r2SCAN gives Mo_Ta in Ta4V3Rh in P4/mmm (site fraction 1/16) a substitution energy E_sub of 0.04 eV.
r2SCAN predicts that Ti3B2 in P4/mbm has an electronic DOS in a window of about ±0.4 eV centered on the Fermi energy of 0.930 states/eV per atom.
r2SCAN+SOC predicts that Te substituting for As (next to 4 In) in In3Ga2As2Sb3 in R3m (1 in 8) (remark: doubtful: it includes the strain energy of another functional's geometry) has a substitution energy E_sub of 0.41 eV.
HSE06 gives ordered NaCl0.8Br0.2 (110) in C2/m (t_film = 11.4 Å) an electron affinity χ of 1.74 eV.
HSE06 gives V_Cr^{0} in Cr2Ru in Fd-3m (24-atom simulation cell) an electronic DOS in a window of about ±0.4 eV centered on the Fermi energy of 0.702 states/eV per atom.
r2SCAN+rVV10 predicts that Zr_Zn in wurtzite zinc sulphide (site fraction 1/18) has a total spin magnetic moment of the cell of 1.999 Bohr magnetons and a largest local magnetic moment (spin contribution) of 1.006 Bohr magnetons.
HSE12 predicts that a (0001) slab of CdO (cadmium oxide) in P63/mmc (t_film = 7.1 Å) has a calculated energy gap of 2.13 eV. Experimentally, bulk CdO (Fm-3m) has an optical gap of 2.5 eV (direct).
r2SCAN+SOC gives ordered W0.75Mo0.25 in Fm-3m (remark: doubtful) an electronic DOS in a window of about ±0.4 eV centered on the Fermi energy of 0.497 states/eV per atom.
r2SCAN gives a sheet of SnSeS a lattice parameter a of 3.753 Å, an average distance from each atom to its closest neighbor of 2.625 Å, a vertical distance between the top and bottom atoms of 3.214 Å, an avg. distance from S to its 3 NNs of 2.595 Å and an avg. distance from Se to its 3 NNs of 2.697 Å.
r2SCAN+SOC predicts that BaRh2In (10-10) in R-3m (t_film = 4.0 Å) has an electronic DOS in a window of about ±0.2 eV centered on the Fermi energy of 0.572 states/eV per atom.
PBEsol predicts that a neutral Mg-on-Ga antisite (site 2 of 2) in Mg3Ga2GeO8 in Cm (28-atom cell) has a calculated HOMO-LUMO energy gap ΔE_HL of 0.000 eV.
PBEsol gives Zn_Al (next to 8 Al and 4 Ta) in Ta4Al5 in I4/mmm (site fraction 1/15) an electronic DOS in a window of about ±0.4 eV centered on the Fermi energy of 0.409 states/eV per atom.
HSE06 predicts that In_Y^{0} in YInGeS4 in P21 (28-atom simulation cell) has a calculated width of the largest electronic gap close to E_F of 1.541 eV and a calculated HOMO-LUMO energy gap ΔE_HL of 1.541 eV.
r2SCAN gives BaAlAsPO8 in P3m1 an electronic DOS in a window of about ±0.4 eV centered on the Fermi energy of 0.528 states/eV per atom, a G_VRH of 39.56 GPa, a polycrystalline Young's modulus (Hill) of 101.6 GPa, a Poisson's ratio from the Hill-averaged bulk and shear moduli of 0.284, a longitudinal sound velocity v_l (polycrystalline) of 5.805 km/s and a shear sound speed (polycrystalline) of 3.189 km/s.
MACE-MPA-0 (machine-learned potential) predicts that Y3MnAl3Si2 in P-62m (remark: not the ground state) has a formation energy from the elements of -0.62 eV atom⁻¹.
r2SCAN-L predicts that Cd_i^{0} in Mg3Cd3STe5 in P3m1 (vs. pure elements, 48 atoms/cell) (remark: doubtful: it includes the strain energy of another functional's geometry) has an energy of formation of 1.56 eV.
HISS gives B_i^{0} in Au5InGe in P4/mmm (28-atom simulation cell) an electronic DOS in a window of about ±0.4 eV centered on the Fermi energy of 0.253 states/eV per atom.
HSEsol predicts that O_i^{0} in Sr2CuP2O8 in C2/m (26-atom simulation cell) (remark: not the ground state; doubtful) has a calculated width of the largest electronic gap close to E_F of 3.336 eV.
HISS predicts that a (100) film of Nb3W4Mo4 (about 14 Å thick (on the ordered crystal's own axes), with Co for the outermost W) (remark: doubtful) has a magnetization M of 0.31 μB/atom.
PBEsol predicts that Ru3Pt2CuAl2 in P4/mmm has a cell volume per atom of 13.6 Å^3/atom.
LDA predicts that Bi_Te (site 6 of 7) in ordered W0.5Mo0.5S0.25Te1.75 in P1 (site fraction 1/14) (remark: doubtful) has a calculated width of the largest electronic gap close to E_F of 0.467 eV.
HSE06 predicts that Hg substituting for Au in K2AuP in Cmcm (1 in 8) (remark: doubtful: it includes the strain energy of another functional's geometry) has a substitution energy E_sub of 1.54 eV.
r2SCAN predicts that V_Sc^{0} (site 4 of 4) in ordered Sc0.875Al0.125N in Pmmm (32-atom simulation cell) has an average nearest-neighbor outward relaxation at the defect site of 0.156 Å and a displacement d_max of the most displaced host atom of 0.203 Å.
HLE16 gives KBiSe2 (11-20) in R3m (t_film = 8.4 Å) an electron affinity χ of 3.23 eV.
SCAN+rVV10 gives TaNb2W2Mo (010) in Amm2 (t_film = 9.0 Å) (remark: doubtful: it includes the strain energy of another functional's geometry) a surface energy of 3.11 J m-2.
PBEsol predicts that La_Sr in Sr2Au4Ge3Sb in C222 (site fraction 1/6) has an electronic DOS in a window of about ±0.4 eV centered on the Fermi energy of 0.370 states/eV per atom.
DD-PBE0 gives As_S in Li6S2Se in C2/m (site fraction 1/8) a calculated width of the largest electronic gap close to E_F of 2.603 eV, a calculated HOMO-LUMO energy gap ΔE_HL of 0.000 eV, a total spin magnetic moment of the cell of 1 Bohr magnetons and a largest local magnetic moment (spin contribution) of 0.345 Bohr magnetons.
PBEsol gives H_i^{0} in MnB2TiO6 in R-3 (40-atom simulation cell) a total spin magnetic moment of the cell of 21 Bohr magnetons and a largest local magnetic moment (spin contribution) of 4.214 Bohr magnetons.
optPBE-vdW predicts that Pt_Fe^{0} (next to 12 Fe and 2 Pt) in Fe8Pt in I4/mmm (27-atom simulation cell) has an electronic DOS in a window of about ±0.4 eV centered on the Fermi energy of 0.893 states/eV per atom, a spin polarization around the Fermi energy of -15.03 %, a total spin magnetic moment of the cell of 60.61 Bohr magnetons and a largest local magnetic moment (spin contribution) of 2.623 Bohr magnetons.
HSE06 gives γ-copper iodide (110) in F-43m (t_film = 8.4 Å) an electron affinity χ of 2.56 eV. Experiment gives CuI (F-43m) an electron affinity of 3 eV.
HISS predicts that V_In^{0} in In2CuMnS4 in I-42m (32-atom simulation cell) has a total spin magnetic moment of the cell of 19.72 Bohr magnetons and a largest local magnetic moment (spin contribution) of 4.467 Bohr magnetons.
BEEF-vdW gives ordered PtSe1.2Te0.8 in P-1 an electronic DOS in a window of about ±0.4 eV centered on the Fermi energy of 0.356 states/eV per atom.